Computed values

decomposition SiI2* → SiI* + I* over Si-terminated PtSi(011), indexed with b < a < c | rev-vdW-DF2 | breaking Si-I bond distance at the TS 2.93 Å | ν_imag of the transition state (magnitude, slab frozen) 16 cm-1 | Q_ads^TS (Bader, net) 0.06 e | ZPE correction to the forward barrier -0.01 eV